DFT results

DFT (PBEsol) predicts that ordered Ni5Si0.5Ge0.5 in P-1 has an E_mix (ref. Ni5Si and Ni5Ge, both C2/m) of 1.090 meV/atom, a ν (Hill average) of 0.344, a longitudinal sound velocity v_l (polycrystalline) of 6.112 km s⁻¹, a polycrystalline transverse sound velocity of 2.981 km s⁻¹ and a Θ_D (elastic) of 454.6 K.